At the DFT-HSE06 level, rhombohedral BaPdLiGa in R3m, no. 160 shows an elastic constant C13 of 19.06 GPa, an elastic constant C33 of 53.76 GPa, an elastic constant C44 of 6.84 GPa, a Poisson's ratio (Hill average) of 0.355, a longitudinal speed of sound in a polycrystal of 3.256 km/s and a transverse speed of sound in a polycrystal of 1.543 km/s.

According to DFT-PBEsol, Mg2CdZn3O6 in P3m1 has an elastic constant C13 of 107.7 GPa, an elastic constant C33 of 298.8 GPa, an elastic constant C44 of 63.03 GPa, a Poisson's ratio (Hill average) of 0.312, a longitudinal speed of sound in a polycrystal of 6.526 km/s and a transverse speed of sound in a polycrystal of 3.412 km/s.

According to DFT-PBEsol, tetragonal Mg4Zn3O7 in I4/mmm, no. 139 has an elastic constant C13 of 120.6 GPa, an elastic constant C33 of 276.6 GPa, an elastic constant C44 of 112.1 GPa, a Poisson's ratio (Hill average) of 0.260, a longitudinal speed of sound in a polycrystal of 7.746 km/s and a transverse speed of sound in a polycrystal of 4.409 km/s.

At the DFT-PBEsol level, rhombohedral LaSc2Ga2N5 in R-3m, no. 166 shows an elastic constant C13 of 105.7 GPa, an elastic constant C33 of 372.4 GPa, an elastic constant C44 of 57.61 GPa, a Poisson's ratio (Hill average) of 0.359, a longitudinal speed of sound in a polycrystal of 6.484 km/s and a transverse speed of sound in a polycrystal of 3.044 km/s.